{"compound": "orthorhombic RbKAuSb", "space_group": "Ama2, #40", "method": "r²SCAN", "calculated widest band gap in the vicinity of the Fermi level [eV]": 1.325, "calculated HOMO-LUMO energy gap ΔE_HL [eV]": 1.325}
{"compound": "monoclinic Ga₅AlAs₅Sb", "space_group": "Cm, #8", "system": "substitutional P impurity at the Sb site (PSb), 1 in 4", "method": "HSE", "calculated widest band gap in the vicinity of the Fermi level [eV]": 1.426, "calculated HOMO-LUMO energy gap ΔE_HL [eV]": 1.426}
{"compound": "trigonal ordered ZnS₀.₅Se₀.₂₅Te₀.₂₅", "space_group": "P3m1, #156", "system": "neutral vacancy on the S sublattice (VS) (site 1 of 4), 48-atom cell", "method": "DD-PBE0", "calculated widest band gap in the vicinity of the Fermi level [eV]": 1.201, "calculated HOMO-LUMO energy gap ΔE_HL [eV]": 1.201}
{"compound": "CaV2O5", "space_group": "Pmmn", "method": "B3LYP", "remark": "not the ground state; doubtful", "calculated widest band gap in the vicinity of the Fermi level [eV]": 3.253}
{"compound": "tetragonal KAgC₂", "space_group": "P4/mmm, #123", "system": "substitutional Cu impurity at the Ag site (CuAg), 1 in 8", "method": "SOGGA11-X", "calculated widest band gap in the vicinity of the Fermi level [eV]": 4.863, "calculated HOMO-LUMO energy gap ΔE_HL [eV]": 4.863}
{"compound": "cotunnite HfO₂", "space_group": "Pnma, #62", "system": "substitutional Se impurity at the O site (SeO) (3-fold site), 1 in 16", "method": "r²SCAN", "calculated widest band gap in the vicinity of the Fermi level [eV]": 3.243, "calculated HOMO-LUMO energy gap ΔE_HL [eV]": 3.243, "experiment": "undoped HfO2 (amorphous): band gap = 5.7 eV (electron energy loss spectroscopy)"}
{"compound": "monoclinic GaAl₅As₃Sb₃", "space_group": "Pm, #6", "method": "GW (G₀W₀@r2SCAN)", "calculated widest band gap in the vicinity of the Fermi level [eV]": 1.359, "calculated HOMO-LUMO energy gap ΔE_HL [eV]": 1.359}
{"compound": "monoclinic InAl₂Sb₃", "space_group": "Pm, #6", "method": "HSE", "calculated widest band gap in the vicinity of the Fermi level [eV]": 1.480, "calculated HOMO-LUMO energy gap ΔE_HL [eV]": 1.480}